DFT results

At the ωB97X-D3(BJ) level, the gas-phase oxidative addition Rh(hfac)(CO)2 + HI → RhH(hfac)I(CO)2 (hfac: hexafluoroacetylacetonate) shows a Hirshfeld charge on the Rh in the product of 0.36 e.